Computed values

| formula | space group | case | functional | n-type Seebeck coefficient S (n = 10²⁰ cm⁻³, T = 300 K, scattering rate ∝ DOS) [μV/K] | p-type Seebeck coefficient S (10²⁰ cm⁻³, 300 K, DOS-proportional scattering) [μV/K] |
|---|---|---|---|---|---|
| CsKAg4Te2Se | C2/m | temperature: 300, doping: 20 | scattering in proportion to the density of states in r2SCAN with spin-orbit coupling | -12 | 42 |